Computed values

We ran vdW-DF-cx on Ti6Ir7Al16 (Fm-3m) and found that its DOS near EF (about ±0.4 eV) is 0.548 states/eV per atom. We ran SOGGA on tetragonal Y₅Bi₄S (I4/m, No. 87) and found that its DOS near EF (about ±0.2 eV) is 0.255 states/eV per atom.